Formula & System & Method & Remark & r(F_ads–P_surf) [Å] & Height above the topmost non-hydrogen atom of the adsorbate-free surface [Å] \\
\hline
bare InP(110) & F atom (bonded to P of the surface; one of 2 alike) of reacted NF3 (split into N (on In and P), 2 × F (on P) and F (on In)), coverage 0.68 per nm² & r2SCAN+rVV10 & other products may be lower & 1.63 & 0.7 \\